Calculations on Al at infinite dilution in B20 CoSi (P213, #198) with r2SCAN meta-GGA yield a dissolution energy of aluminum of -0.91 eV, an E_sol(Al) at the solubility limit of 0.20 eV and a relaxation volume of the Al solute of 2.3 Å^3.

Calculations on Al at infinite dilution in fluorite-type CoSi2 (Fm-3m, #225) with r2SCAN meta-GGA yield a dissolution energy of aluminum of -0.04 eV, an E_sol(Al) at the solubility limit of 0.30 eV, a relaxation volume of the Al solute of 3.1 Å^3 and an E_bind(Al–vac) of 0.21 eV.